optB88-vdW//rev-vdW-DF2 gives MoCp2Cl2 adsorbed on Mo(110) precovered with 9.1 O per nm² (1.75 nm² cell) (remark: the same calculation in rev-vdW-DF2 missed its lab check on clean surfaces; an adsorbed state may be short-lived; it may split as it lands; it binds differently on the clean surface) a ΔE_ads relative to the clean surface (positive = weaker adsorption) of 0.46 eV.
HSE06+rVV10 on r²SCAN+rVV10 geometries gives one Sr atom on free-standing monolayer 1H-MoS2 with three empty S columns about one ring (where it lands, in a periodic sheet of 75 atoms) a highest occupied level relative to vacuum on the atom side of -5.04 eV and a lowest unoccupied eigenvalue aligned to the electrostatic vacuum potential on the atom's side of -3.91 eV.
HSE06 predicts that interstitial H near the interface of amorphous HfO2 on amorphous SiO2 (4.0 Å into the amorphous HfO2 from interface 1, bonded to 1 O at charge +2, bonded to 3 Hf at charge -1) (remark: one site in one model; a metastable level; the glass itself may hold the carrier; the H stays a proton, with its electrons on the stack's own atoms; this method missed its lab check; includes rebonding) has an ε_vert(0→+1) − E_VBM(a-HfO2) of 3.97 eV, a Franck-Condon shift in the final state of the 0 → +1 charge transition of 1.52 eV and an offset ΔQ of the potential energy minima in the configuration coordinate diagram, +1/0 of 7.8 amu^½ Å.
r²SCAN+rVV10 gives an adsorbed zinc cluster of 4 atoms on single-layer WS2 (lowest flat-lying form) a minimum Zn-Zn interatomic distance in the cluster of 2.61 Å, a shortest bond length to surface S of 2.99 Å, a Bader net charge on the supported cluster (positive = electron-deficient) of 0.37 e, a μ_spin(cluster), Hirshfeld of 0.0 μB and an adhesion energy of the cluster to the support, without cluster relaxation energy (positive = attractive) of 1.10 eV.
r²SCAN+rVV10 gives a substrate-free (0001) slab of 6 cation planes cut from hexagonal La2O3 (space group P-3m1) (indexed on a 3.9 × 3.9 × 6.1 Å cell, 2×2 cell, bare, doped with 2 N for O and 1 O vacancy per 53 Å² cell, dopants in the outermost cation layer) (remark: not checked against measurements) a nitrogen doping energy ΔE for film + NH3 → doped film + H2O of 3.726 eV per N and a doping-induced change in the vacuum level difference (dopant-side surface minus opposite surface) of -0.27 eV.
RPBE//rev-vdW-DF2 predicts that the reaction O2* → 2 O* on Ru(10-15) precovered with 2.2 tmm per nm² (1.35 nm² cell, tmm: trimethylenemethane) (remark: the layer rearranges into a lower form than its reference; counts from the reactant's rearranged layer; the search may have missed a lower arrangement of the layer; no saddle was found on the path) has an E_max(proposed path) − E(separately adsorbed products) of 3.42 eV.
r²SCAN predicts that interstitial carbon close to the interface of SiO2 with the (11-20) face of 4H-SiC (4.6 Å into the amorphous SiO2 from interface 2, bonded to 1 O + 1 Si at charge +2, bonded to 1 O + 2 Si at charge -2) (remark: one site in one model; a metastable level in HSE06; includes a wider rearrangement of the stack; the same calculation in HSE06 missed its lab check) has a defect level (+1/0) above E_V of 4H-SiC of 0.10 eV.
HISS gives a Ge dangling bond (backed by three Si) with added OH near the interface of SiO2 on relaxed Si0.75Ge0.25(001) (0.6 Å into the Si0.75Ge0.25 from interface 2) (remark: one site in one model; the site was built around H, so may be tight; a lower structure may be missing; the passivant doesn't stay bonded at the defect; the defect moves or rebonds away from this site; its rebonding leaves an atom further out short of a bond; its depth differs with its charge; not checked against measurements) an E_bind (>0 = bound) relative to free OH•, charge -1 before and after of 2.28 eV.